DFT results

[HSE06] AsLu4Te3 (space group No. 65), at 1 GPa: calculated energy gap = 0.00 eV
[M06-SX] ordered CuBS0.5Se1.5 (space group No. 7): calculated energy gap = 2.59 eV
[WC] CoGe2 (space group No. 64), biaxial ε∥ = +4.5%, (100) plane: calculated energy gap = 0.00 eV [observed: unstrained CoGe2 (phase not stated): band gap = 0 eV (metallic, no gap)]
[HSEsol+SOC] CoCuPdY4 (space group No. 10): calculated energy gap = 0.00 eV
[DD-PBE0] Al5AsGaN5 (space group No. 1): calculated energy gap = 2.07 eV
[HSE06] ordered Cd0.2Zn0.8S0.4Se0.6 (space group No. 44), biaxial ε∥ = -2%, (100) plane: calculated energy gap = 2.34 eV
[PBEsol+SOC] Cu2MnPt (space group No. 123), at 5 GPa: calculated energy gap = 0.00 eV
[HSEsol] MgNi9Y2 (space group No. 160), biaxial ε∥ = +1.5%, (10-10) plane: calculated energy gap = 0.00 eV
[GW (G₀W₀@HSE06)] Pb2SrTe3 (space group No. 71): calculated energy gap = 1.67 eV
[WC] Zr5Cu2Al (space group I4/mmm): calculated energy gap = 0.00 eV
[r2SCAN0] Cl4Cu2Mg (space group No. 39), at 1.5 GPa: calculated energy gap = 3.94 eV
[HSE06+D3(BJ)] CH7Ga3O (space group No. 2): calculated energy gap = 3.70 eV
[evGW@r2SCAN] BiNbO6Sn2 (space group No. 146), uniaxially strained by +3% along [11-20]: calculated energy gap = 3.52 eV
[r2SCAN+D3(BJ)] ClH3Pb (space group No. 36): calculated energy gap = 3.91 eV
[HSE06] AuBa2BrS2 (space group No. 166): calculated energy gap = 3.45 eV
[HSE06] Rb2Se5Si2 (space group No. 15), biaxial ε∥ = -2.4%, (001) plane: calculated energy gap = 3.52 eV
[r2SCAN+rVV10] CHN5O3 (space group Cc), -2.4% uniaxial strain along [001]: calculated energy gap = 3.40 eV
[GW (G₀W₀@HSE06)] SiSn (space group I-4), +0.8% biaxial strain in the (001) plane: calculated energy gap = 1.00 eV
[r2SCAN+D4+SOC] C12H8AuN5O3 (space group No. 5), biaxial ε∥ = +1.5%, (001) plane: calculated energy gap = 1.47 eV
[DD-r2SCANH] SbScSe3 (space group No. 11), biaxial ε∥ = -0.8%, (001) plane: calculated energy gap = 1.26 eV
[LMBJ] C12H10P2Te2 (space group No. 1), at 6 GPa: calculated energy gap = 0.53 eV
[HSEsol] rock-salt NV, at 12 GPa: calculated energy gap = 0.00 eV [observed: NV (NaCl type, Fm-3m) at ambient pressure: band gap = 0 eV (a metal, no gap)]
[r2SCAN] ordered Rb2MgSn0.5Si0.5 (space group No. 38): calculated energy gap = 0.42 eV
[AM05] Y5Ti3N8 (space group R-3m), +0.8% uniaxial strain along [1-100]: calculated energy gap = 0.00 eV